First-principles data

When Pb3Ca (Pm-3m) is calculated with r²SCAN (remark: doubtful: it includes the strain energy of another functional's geometry), the energy of mixing from Ca and Pb in the Fm-3m structure is -399.1 meV/atom.